First-principles data

Formula & Space group & System & Method & Remark & Directional harmonic mean hole mass ⟨1/m$_h$*⟩⁻¹ [m₀] \\
\hline
rhombohedral AgCs$_5$As$_2$ & R-3m, rhombohedral & - & LMBJ & - & 0.937 \\
orthorhombic C$_6$H$_2$Br$_2$N$_2$O & P2$_1$2$_1$2$_1$, orthorhombic & external pressure of 1 GPa & HSE06+D3(BJ) & doubtful & 4.722 \\
triclinic C$_6$H$_5$BrN$_2$ & P-1, triclinic & external pressure of 4 GPa & r2SCAN+D3(BJ) & doubtful: the cell isn't fully relaxed & 5.489 \\
hexagonal La2O3 & P-3m1 & +3.6% shear strain between [0001] and [1-100] & TASK & doubtful & 1.608 \\